Computed values

LiNi2Sb (Fm-3m)
functional: SevenNet-0 (machine-learned potential)
volume: 13.5 Å^3/atom

TiSiC₂ (P3m1, no. 156), at a pressure of 12 GPa
functional: PBEsol+DMFT
largest long-lived d-shell local moment in the paramagnetic state: 0.000 Bohr magnetons
maximum equal-time d-shell moment: 1.467 Bohr magnetons